Computed values

4H-silicon carbide (P6_3mc), hydrogen–boron complex (H_i–B_C), minimum-energy configuration at every charge state by HSE (remark: the pair may not be bound; not checked against measurements) → lowest of the three principal elastic dipole components, charge -2, Fermi level pinned to the VBM (positive = lattice dilation) 6.8 eV, elastic dipole P_mid (intermediate eigenvalue, positive for outward expansion of the crystal), charge -2, E_F = VBM 9.2 eV, P_1 in the -2 charge state for E_F = E_v (elastic dipole principal values ordered P_1 ≥ P_2 ≥ P_3, positive for dilatation of the crystal) 20.1 eV